{"formula": "ZrTa2Mn3", "sg": "P4/mmm, no. 123", "xc": "DFT (r2SCAN)", "Ta–Mn nearest-neighbor distance [Å]": 2.62, "Zr–Mn nearest-neighbor distance [Å]": 2.75}
{"formula": "CuHgPuO5", "sg": "C2/c, no. 15", "xc": "r2SCAN+U", "Pu–O nearest-neighbor distance [Å]": 1.86, "Cu–O nearest-neighbor distance [Å]": 1.90, "Hg–O nearest-neighbor distance [Å]": 2.01}
{"formula": "SrAu3Sc4O12", "sg": "Im-3, no. 204", "xc": "DFT (r2SCAN)", "Au–O nearest-neighbor distance [Å]": 2.01, "Sc–O nearest-neighbor distance [Å]": 2.11, "Sr–O nearest-neighbor distance [Å]": 2.76}
{"formula": "CsFe2Br8", "sg": "C2/m, no. 12", "xc": "r2SCAN+U+rVV10", "Fe–Br nearest-neighbor distance [Å]": 2.32, "Cs–Br nearest-neighbor distance [Å]": 3.63}
{"formula": "RbLiTiO3", "sg": "Cmcm, no. 63", "xc": "DFT (r2SCAN)", "Ti–O nearest-neighbor distance [Å]": 1.75, "Li–O nearest-neighbor distance [Å]": 2.10, "Rb–O nearest-neighbor distance [Å]": 2.78}
{"formula": "AuMo6Se6", "sg": "C2/m, no. 12", "xc": "r2SCAN+rVV10", "Au–Se nearest-neighbor distance [Å]": 2.51, "Mo–Se nearest-neighbor distance [Å]": 2.56}
{"formula": "Sr2CaPt2", "sg": "Immm, no. 71", "xc": "DFT (r2SCAN)", "dNN(Pt–Pt) [Å]": 2.73, "Ca–Pt nearest-neighbor distance [Å]": 2.95, "Sr–Pt nearest-neighbor distance [Å]": 3.19}
{"formula": "Ni7In2GaAs2", "sg": "C2/m", "xc": "DFT (r2SCAN)", "Ni–As nearest-neighbor distance [Å]": 2.31, "Ni–Ga nearest-neighbor distance [Å]": 2.51, "Ni–In nearest-neighbor distance [Å]": 2.51, "dNN(Ni–Ni) [Å]": 2.51}
{"formula": "Cs2Pu3O8(TeO3)2", "sg": "P-1, no. 2", "xc": "r2SCAN+U", "Pu–O nearest-neighbor distance [Å]": 1.77, "Te–O nearest-neighbor distance [Å]": 1.86, "Cs–O nearest-neighbor distance [Å]": 3.02}
{"formula": "TlSnIF2", "sg": "P21/m", "xc": "r2SCAN+rVV10", "Sn–F nearest-neighbor distance [Å]": 2.03, "Tl–F nearest-neighbor distance [Å]": 2.71, "Tl–I nearest-neighbor distance [Å]": 3.26}
{"formula": "Sc5AuIn4", "sg": "P4/mmm, no. 123", "xc": "DFT (r2SCAN)", "Sc–Au nearest-neighbor distance [Å]": 2.90, "Sc–In nearest-neighbor distance [Å]": 3.13}
{"formula": "Fe3Ni13", "sg": "Amm2, no. 38", "xc": "DFT (r2SCAN)", "Fe–Ni nearest-neighbor distance [Å]": 2.42, "dNN(Ni–Ni) [Å]": 2.46}
{"formula": "Sc2NpO6", "sg": "P4_2/mnm, no. 136", "xc": "r2SCAN+U", "Np–O nearest-neighbor distance [Å]": 2.06, "Sc–O nearest-neighbor distance [Å]": 2.09}
{"formula": "YZrAg6", "sg": "Pmm2, no. 25", "xc": "DFT (r2SCAN)", "dNN(Ag–Ag) [Å]": 2.86, "Zr–Ag nearest-neighbor distance [Å]": 2.91, "Y–Ag nearest-neighbor distance [Å]": 2.99}
{"formula": "ZrRhCu4", "sg": "F-43m, no. 216", "xc": "DFT (r2SCAN)", "dNN(Cu–Cu) [Å]": 2.40, "Rh–Cu nearest-neighbor distance [Å]": 2.83, "Zr–Cu nearest-neighbor distance [Å]": 2.83}
{"formula": "LaAc2ThP4", "sg": "P2/m", "xc": "r2SCAN+rVV10", "Th–P nearest-neighbor distance [Å]": 2.95, "La–P nearest-neighbor distance [Å]": 3.01, "Ac–P nearest-neighbor distance [Å]": 3.09}
{"formula": "RbAgPuS3", "sg": "P2_1/m, no. 11", "xc": "r2SCAN+rVV10", "Ag–S nearest-neighbor distance [Å]": 2.51, "Pu–S nearest-neighbor distance [Å]": 2.64, "Rb–S nearest-neighbor distance [Å]": 3.36}
{"formula": "BaSc(PO4)2", "sg": "P-3m1, no. 164", "xc": "DFT (r2SCAN)", "P–O nearest-neighbor distance [Å]": 1.53, "Sc–O nearest-neighbor distance [Å]": 2.07, "Ba–O nearest-neighbor distance [Å]": 2.88}
{"formula": "C2H10F4MoN2O2", "sg": "P-1, no. 2", "xc": "r2SCAN+U+rVV10", "N–H nearest-neighbor distance [Å]": 1.03, "H–C nearest-neighbor distance [Å]": 1.09, "H–F nearest-neighbor distance [Å]": 1.65, "Mo–O nearest-neighbor distance [Å]": 1.70, "Mo–F nearest-neighbor distance [Å]": 1.91}
{"formula": "Ti5VRu6", "sg": "Immm, no. 71", "xc": "DFT (r2SCAN)", "Ti–Ru nearest-neighbor distance [Å]": 2.62, "V–Ru nearest-neighbor distance [Å]": 2.62}
{"formula": "La3Rh2Zn4", "sg": "C2/m, no. 12", "xc": "DFT (r2SCAN)", "dNN(Zn–Zn) [Å]": 2.50, "Rh–Zn nearest-neighbor distance [Å]": 2.58, "La–Rh nearest-neighbor distance [Å]": 3.03}
{"formula": "Bi2Sn2Te2S3", "sg": "P-3m1", "xc": "r2SCAN+rVV10", "Sn–S nearest-neighbor distance [Å]": 2.90, "Bi–S nearest-neighbor distance [Å]": 3.01, "Bi–Te nearest-neighbor distance [Å]": 3.02}
{"formula": "Sr3IrAg", "sg": "C2/m", "xc": "DFT (r2SCAN)", "dNN(Ir–Ir) [Å]": 2.44, "Sr–Ir nearest-neighbor distance [Å]": 2.91, "dNN(Ag–Ag) [Å]": 2.99, "Sr–Ag nearest-neighbor distance [Å]": 3.25}
{"formula": "BaRh2Bi2", "sg": "P2_1/m, no. 11", "xc": "r2SCAN+rVV10", "Rh–Bi nearest-neighbor distance [Å]": 2.71, "Ba–Rh nearest-neighbor distance [Å]": 3.20}